Computed values

isolated Ga⁰–Ag⁰ atom pair, head-on impact, CM-frame energies, lowest electronic state obtained / scalar-relativistic ωB97M-V (remark: not checked against measurements) / distance of closest approach at 1000 eV 0.625 Å / distance of closest approach at 3000 eV 0.4527 Å